Computed values

According to DFT-r2SCAN, ordered Ta0.5Nb0.5 in Pm-3m has a modulus of rigidity of 50 GPa and an E-modulus of 137 GPa.
According to the study of a defect (r²SCAN, against HSE06's band edges), Pd on Sn's site in ilmenite-type MgSnO3 in R-3 has a defect formation energy for a midgap Fermi level, minimized over the allowed atomic chemical potentials of 0.74 eV.
At the DFT-HSE06 level, ordered CdTe0.25Se0.75 in I-42m shows a calculated band gap of 1.4 eV.
According to DFT-r2SCAN, KCu3Sb2 in C2/m has a modulus of rigidity of 19 GPa and an E-modulus of 48 GPa.
At the DFT-r2SCAN level, KZnP in P63/mmc shows a ρ_calc of 3.10 g cm⁻³, a decomposition energy ΔE_d (compound minus competing phases) of -105 meV atom⁻¹ and a cohesive energy per atom of 2.50 eV atom⁻¹.
According to DFT-r2SCAN, the (12-31) face of Zr4Ti3 in P63/m has an E_vac − E_F of 3.8 eV.
According to DFT-r2SCAN, Ni14Pt2Si16Cl in P1 (spin-unpolarized) has a ρ_calc of 6.58 g cm⁻³, a cohesive energy per atom of 4.96 eV atom⁻¹ and a Fermi-level density of states of 0.293 per eV per atom.
According to DFT-r2SCAN, Ca2Rh2As in C2/c has a ρ_calc of 5.90 g cm⁻³, a decomposition energy ΔE_d (compound minus competing phases) of 56 meV atom⁻¹, a cohesive energy per atom of 4.39 eV atom⁻¹ and a Fermi-level density of states of 0.19 per eV per atom.
According to DFT-HSE06, ordered Mg0.25Cd0.25Zn0.5Te in I-42m has a calculated band gap of 2.2 eV.
At the DFT-r2SCAN level, Sr6CaHf(BO4)(BO3)5 in P1 (spin-unpolarized) shows an average volume per atom of 13 Å^3/atom.
At the DFT-r2SCAN level, the (110) face of La3B2N3 in P2/m (remark: on (110), next to B and La) shows a dissociative adsorption energy of N2 (adjacent fragments) with the functional used in this run of -3.89 eV.
According to r²SCAN+rVV10, La3InTe6 in Pnnm has a modulus of rigidity of 24 GPa and an E-modulus of 63 GPa.